DFT results

Formula  Space group  Case  Method  Remark  Result
CoCp2 adsorbed on bare β-Ga2O3(010)  -  coverage 0.73 × 10¹⁴ cm⁻², molecular state  r²SCAN+rVV10  the surface is metastable, as it has a lower form; at best metastable, as a reacted form is lower in r2SCAN+rVV10  shortest bond length between an C atom of the adsorbate and an Ga atom of the surface 2.12 Å; largest Co-C bond length change, adsorbed minus free molecule 0.110 Å; largest C-C bond length change, adsorbed minus free molecule 0.067 Å; largest C-H bond length change, adsorbed minus free molecule 0.015 Å
P at the hcp Ru Σ7(0001) twist boundary  -  solute coverage 0.75 atoms/nm²  PBEsol  the same calculation in r2SCAN missed its lab check  min. E_seg, E(most stable segregation site) − E(most stable site in bulk Ru) -1.08 eV
the aqueous cleavage of the Si-O bond of SiH2(OSiH3)-OSiH3 (a cluster model of hydrogen silsesquioxane) by F⁻  -  3 further explicit waters, etchant at 1 mol/L, associative path  PBE0-D3(BJ)/SMD//B3LYP-D4  this method missed its lab check; rough, as its top isn't a saddle  ΔG‡ at 25 °C (maximum rise in G from the reactants or any prior minimum) 67.0 kJ/mol; log10 of the pseudo-first-order Eyring rate constant per bond in s⁻¹ at 25 °C and 1 mol/L etchant 1.0
Ge–O bond cleavage in Ge(OGeH3)2(OH)-OGeH3 (a cluster model of GeO2) by HCl in aqueous solution  -  associative reaction path, 1 M etchant as a preformed complex, 3 added explicit waters  PBE0-D3(BJ)/SMD//B3LYP-D4  this method missed its lab check; the change with temperature is unreliable  common logarithm of the transition-state theory (TST) rate per bond per second with 1 molar pre-associated etchant at 80 °C 6.9
reaction AlH2(EtCp)* → AlH2* + (EtCp)* on Al/Ru-terminated RuAl(110)  -  -  RPBE//rev-vdW-DF2  this method puts whole depositions too far uphill; an adsorbate's ring lies on the surface, and has nearly left its metal  reaction energy at infinite separation of the adsorbed species -0.05 eV
zinc-blende AsIn  -  H_i defect, in the q = +1 charge state  PBEsol (partly with r²SCAN force constants) + T-matrix  not checked against measurements; the defect's scattering is probably a little low; a charged defect's resonance can depend on the cell's size; the host's gap nearly or wholly closes in this functional; rough, as an atom is too loosely held to be harmonic  frequency of the lowest phonon-scattering resonance, sharp or broad, determined from scattering phase shifts 1.1 THz
Ga-Zn-O in the amorphous phase (Ga:Zn at. ratio 1:1)  -  O atom (neighbours Ga at 1.83 Å (which has 4 O), Zn at 1.96 Å (4 O), Zn at 2.10 Å (5 O), Zn at 2.19 Å (3 O); 2.8 Å from the defect) at interstitial H (charge -1; as H on metal; nearest metals Zn at 1.6 Å, Zn at 1.6 Å, Ga at 2.7 Å, Ga at 3.0 Å and Ga at 3.4 Å)  r2SCAN  not checked against measurements; a learned potential made the glass; usually not the lowest form at this charge; includes a lasting rearrangement of the glass; without the cell's charged background, about 0.2 eV higher per unit of positive charge; with the core hole its sign may differ  initial-state chemical shift of the O 1s binding energy from its mean in the defect-free film 0.39 eV; initial-state chemical shift of the O 1s XPS binding energy from the same atom's defect-free value 0.45 eV
Si  Fd-3m  V on Si's site at the 90° Shockley partial, Burgers vector 1/6⟨112⟩, line along ⟨110⟩, glide plane (111), core structure: glide set, with the single-period reconstruction, one defect per 15.4 Å of line  HSE06 on r²SCAN geometries  the same calculation in r2SCAN missed its lab check; the clean core has a lower form, which was corrected for  binding energy to the dislocation (positive = attractive) at a Fermi level 0.1 eV above the VBM 1.49 eV; binding energy to the dislocation (positive = attractive) at a Fermi level 0.98 eV above the VBM 1.13 eV
amorphous indium gallium zinc oxide with an atomic ratio of In:Ga:Zn = 1:4:1  -  O atom (bonded to 3 Ga; 3.36 Å from the defect) at an O vacancy with one H 2.0 Å away (charge -1; as H on metal; the missing O was bonded to 1 In and 2 Ga; the metals nearest to the vacant site are Ga at 1.5 Å, In at 1.6 Å, Ga at 2.3 Å, Ga at 3.3 Å and Zn at 3.6 Å)  r2SCAN  not checked against measurements; a learned potential made the glass; metals trap two of the electrons, and in HSE06 such forms are almost never as stable as charge +1; without the cell's charged background, about 0.2 eV higher per unit of positive charge; with the core hole its sign may differ  initial-state chemical shift of the O 1s binding energy from its mean in the defect-free film 0.03 eV; initial-state chemical shift of the O 1s XPS binding energy from the same atom's defect-free value 0.03 eV
hydroxylated α-Al2O3(0001) surface with 15.3 bridging OH groups per nm²  -  band of the C-C stretch of CH3 bonded to C (mixed with the C-C stretch of CH2 bonded to C and Si; one mode per cell) at the reacting site after the step O-H* + Si(nPr)Cl3 → O-Si(nPr)Cl2* + HCl, lateral cell size 1.4 nm²  PBEsol  the product may have lower forms  average length of the stretching bonds 1.522 Å
ZnSe (F-43m) with Sb on 6.25% of the Se sites (1.4×10²¹ cm⁻³)  -  periodic array of neutral dopants, at the undoped r2SCAN lattice, no spin-orbit coupling  TASK on r²SCAN geometries  not checked against measurements; its carriers are neither clearly free nor bound; the valence band edge is ill-defined  calculated band centre of the majority-spin Sb p impurity band in the band gap above the VBM 0.17 eV; calculated minimum energy of the majority-spin Sb p impurity band in the band gap, measured from the valence-band edge -0.07 eV; calculated upper edge of the majority-spin Sb p in-gap level relative to the VBM 0.48 eV; occupancy of the majority-spin Sb p level in the band gap 93 %; fraction on the antimony atom of the majority-spin Sb p level in the gap 39 %
gas-phase reaction RhClF5 + HCl → RhCl2F4 + HF  -  -  ωB97X-D3(BJ)  a species has a lower, rearranged form  entropy of reaction at 298 K and 1 bar -4.5 J/(mol K); reaction zero-point energy change ΔE_ZPE 5.3 kJ/mol
beta-N4Si3  -  Si_N-B_Si complex, 3-coordinate N site, mean N–Si bond length 1.73 Å, spin-only moments 1 μB (charge +1) and 0 μB (charge 0)  HISS  the same atoms are lower as another defect; such values missed their lab check  free-to-bound emission linewidth at 0 K (electron capture in charge state +1) 0.76 eV; full width at half maximum of the emission band at 0 K for hole capture at charge 0 0.70 eV
single Ag atom adsorbed at a close-packed step of Pt(100)  -  -  transition-state theory on r²SCAN+rVV10  this method missed its lab check on barriers; the program warned about an electronic state  on-terrace surface-diffusion hopping rate per path at 25 °C 1400 s⁻¹; on-terrace surface-diffusion hopping rate per path at 100 °C 99000 s⁻¹; on-terrace surface-diffusion hopping rate per path at 250 °C 1.3e+07 s⁻¹; on-terrace surface-diffusion hopping rate per path at 400 °C 1.9e+08 s⁻¹
clean Cu2O(111) surface  -  surface Cu atom (bonded to O, and to N of the adsorbate; 0.3 Å below the adsorbate-free surface's top heavy atom) beside reacted SiH2(NHtBu)2 (split into C8H21N2Si (on Cu and O) and OH (with O from the slab, with no bond to the surface)), surface coverage 0.81 nm⁻²  r²SCAN ΔSCF on r²SCAN+rVV10 geometries  its lab check passed, but had no case like this; another termination may be more stable; the surface is metastable, as it has a lower form; includes a rearrangement of the slab; other products may be lower; less sure for a transition metal in a compound  Cu 2p3/2 chemical shift referenced to the substrate's own Cu 2p3/2 line 0.27 eV; initial-state contribution to the Cu 2p3/2 core-level shift relative to the substrate peak 0.01 eV; final-state contribution to the Cu 2p3/2 core-level shift relative to the substrate peak 0.26 eV
HfO4Zr  Pc, monoclinic  Ta_Hf-Si_Hf complex, polar orthorhombic phase, Hf and Zr in alternate (001) planes, charge 0, spin 1/2, about C1 symmetry, nucleus: O with 1 Ta at 1.95 Å and 2 Zr at 2.03 to 2.11 Å, 1.95 Å from the atom with the most spin  HSE06  this charge is never the stable one  ¹⁷O isotropic hyperfine coupling constant 3.63 MHz; axial component of the ¹⁷O hyperfine tensor, (A∥ − A_iso)/2 -2.09 MHz; ¹⁷O CQ 1.51 MHz; asymmetry parameter of the electric-field-gradient (EFG) tensor 0.11; atomic spin population (Voronoi partitioning) 0.018 electrons; PAW-sphere s spin population of the atom -0.001 electrons
ZrB2  P6/mmm  Re migration by the interstitial mechanism  r2SCAN  -  magnetic moment of Re at the transition state 0 μ_B; saddle-point relaxation volume 30.8 Å^3; d_min(Re-B) at the TS 1.98 Å; d_min(Re-Zr) at the TS 2.38 Å
individual tungsten atom adsorbed on the (111) surface of rhodium under an equibiaxial compressive strain of 1.5%  -  -  PBEsol  not checked against measurements  adatom migration barrier for hopping in the most favourable direction 0.442 eV
mixed adlayer of H2S, SH and H on sphalerite-structure ZnS(110), formed by adsorbing one molecule per top-layer Zn and dissociating a third of the molecules  -  band of the antisymmetric S-H stretch of hydrogen-bonded SH2 bonded to Zn (one mode per cell) at the reacting site after the step S-H* + MoO2Cl2 → S-MoO2Cl* + HCl, lateral cell size 1.2 nm²  r²SCAN+rVV10  the product may have lower forms  average length of the stretching bonds 1.368 Å; Cartesian spring constant between the bonded atoms along the internuclear axis 19.8 eV/Å²; HB length (H...S) 2.30 Å
OH-terminated α-cristobalite SiO2(101) with 4.9 single Si-OH groups per nm²  -  band of the bend of OH bonded to Si (mixed with the Si-O stretch of OH bonded to Si; motion of the slab's own bonds; one mode per cell) at the reacting site before the step O-H* + Ru(EtCp)(dmpd) → O-Ru(EtCp)* + Hdmpd (dmpd = 2,4-dimethylpentadienyl), lateral cell size 1.6 nm²  r²SCAN+rVV10  -  relative weight of the specified vibration in the band 61 %
surface reaction SiHCl3_ad → SiCl3_ad + H_ad on Si-terminated MoSi2(112) (tetragonal phase) in the presence of 16.9 coadsorbed F per nm²  -  simulation cell of 1.24 nm² in the surface plane  harmonic transition-state theory on r²SCAN+rVV10//rev-vdW-DF2  the same calculation in rev-vdW-DF2 missed its lab check on clean surfaces' barriers; the surface itself rearranges; the layer has a lower arrangement that the search missed; the layer rearranges into a higher form than its reference, and a lower one may exist; may include a further rebuilding of the surface; further bonds break past the saddle  log10 of the forward rate constant in s⁻¹ at 200 °C -27.0; log10 of the forward rate constant in s⁻¹ at 300 °C -20.1; log10 of the forward rate constant in s⁻¹ at 400 °C -15.3
2H-WSe2  P63/mmc  vacancy of W, net spin 2 μB at charge 0 and 3 μB at charge -1, in a metastable form at charge 0  r2SCAN  the spin is unsure; the carrier changes its orbital on the way; from an extrapolated curve; such barriers missed their lab check, and real ones can be far lower  classical hole-capture energy barrier from the crossing of the configuration-coordinate curves, initial charge -1 0.24 eV
Ga-Zn-O in the amorphous phase (Ga:Zn at. ratio 5:1)  -  O atom (bonded to 3 Ga; 2.72 Å from the defect) at interstitial H (charge +1; as a hydroxyl; nearest metals Ga at 2.4 Å, Ga at 2.5 Å, Ga at 2.9 Å, Ga at 3.1 Å and Zn at 3.3 Å)  r2SCAN  not checked against measurements; a learned potential made the glass; without the cell's charged background, about 0.2 eV higher per unit of positive charge; with the core hole its sign may differ  initial-state chemical shift of the O 1s binding energy from its mean in the defect-free film 0.63 eV; initial-state chemical shift of the O 1s XPS binding energy from the same atom's defect-free value 0.04 eV
MoCl5/wurtzite ZnO(10-10) adsorption system, fluorinated surface with 11.9 fluorine atoms/nm²  -  coverage 0.75 per nm², reacted: split into MoCl4 (on O and Zn) and Cl (on Zn), 1 Mo-Cl bond opened  rev-vdW-DF2//r²SCAN+rVV10  not checked against measurements; the surface is metastable, as it has a lower form; other products may be lower  energy change on reactive adsorption of the gas-phase molecule (negative if exothermic) -2.09 eV
lone Co adatom on the Bi-alloyed Al(111) surface, with Bi in 25% of top-layer sites  -  -  PBEsol  not checked against measurements; the adatom is metastable, as it's lower once it enters or rearranges the surface; the adatom is partly embedded, or the surface buckles under it; the added element's arrangement is assumed  adatom migration barrier for hopping in the most favourable direction 0.591 eV; adatom–surface atom exchange barrier, Eex 0.135 eV
H-precovered GaN(0001)  -  neutral As atom on N's site, H coverage of 3/4 monolayer, surface supercell of 1.05 nm²  rev-vdW-DF2//r²SCAN+rVV10  r2SCAN+rVV10 missed its lab check; includes a rearrangement of the surface  segregation energy from layer 6 to layer 4, negative if favorable -0.35 eV
Ga-Zn-O in the amorphous phase (Ga:Zn at. ratio 2:1)  -  Ga atom (bonded to 5 O at 1.84 to 2.05 Å), no defects, quench #5  HSE06 on r²SCAN geometries  such values missed their lab check; a learned potential made the glass  gallium-71 quadrupolar coupling C_Q -21.7 MHz
SiO2/4H-SiC structure with polar interfaces  -  added F atom (bonded to 2 Si at 1.69 to 1.84 Å with an angle of 167°; 1.0 Å into the amorphous SiO2 from the interface at the Si face (0001) of 4H-SiC) at an O vacancy with added F (charge +1; 0.9 Å into the amorphous SiO2 from the interface at the Si face (0001) of 4H-SiC) in a stack  r²SCAN ΔSCF on HSE06 geometries  atoms' shifts narrowly missed their lab check; one small model of the interface  F 1s XPS peak position in binding energy (4H-SiC VBM at zero, calibrated to one measured peak) 687.96 eV
clean Ge(001)-2×1  -  reaction B(CH3)3(g) → B(CH3)2* + CH3* (dissociative adsorption; the two halves go to the two atoms of one dimer) at whichever two nearby dimer atoms give the lowest path (bare Ge and bare Ge), 2.56 nm² cell  r²SCAN+rVV10  -  zero-point vibrational contribution to the activation energy out of the adsorbed precursor state 0.00 eV; ZPE correction to the transition state energy, referenced to the separated reactants 0.03 eV; ZPE shift of the initial-state adsorption energy (before reaction) 0.04 eV; zero-point energy correction to the reaction energy from the separated reactants to the product 0.03 eV
Li_Ta in a-Ta4N  -  avg. over sites  RPBE on r²SCAN geometries  not checked against measurements; a learned potential made the glass; only 2 sites gave a value; sites were chosen for an easy hop of the host's atom  impurity–vacancy binding energy with a neighboring V_Ta (positive values mean attraction) -0.18 eV; Em into a neighbouring V_Ta 0.24 eV
reaction Ir(MeCp)(cod)* → Ir(cyclo[C(CH2)CHCHCHCH])(cod)* + H* on Ir(111) precovered with 3.7 NH per nm²  -  1.61 nm² cell, cod: 1,5-cyclooctadiene  optB88-vdW//rev-vdW-DF2  the same calculation in rev-vdW-DF2 missed its lab check on clean surfaces' barriers; the layer has a lower arrangement that the search missed; the search may have missed a lower arrangement of the layer  activation barrier relative to the adsorbed reactant 1.30 eV
rutile SnO2(110) fluorinated to a coverage of 9.3 F atoms/nm²  -  reaction Sn* + 4 F* + 4 HBr(g) → Sn vacancy + SnBr4(g) + 4 HF(g) at a top Sn atom (originally bonded to 5 O and 1 F), lateral cell area of 1.29 nm²  ωB97M-V//r²SCAN+rVV10  r2SCAN+rVV10 missed its lab check on which materials etch; sensitive to the slab's thickness  ΔE_rxn per atom removed (overall reaction) 3.74 eV